DFT results

compound; symmetry; functional; hole conductivity effective mass (directional harmonic mean) [m_0]
tetragonal ordered Mg0.2Zn0.8S; I-4m2, tetragonal; DFT-PBE; 0.445